Simulation summary

At the r2SCAN level, Ni2HfTe2 (space group P21/m) shows a formation energy of -0.59 eV per atom.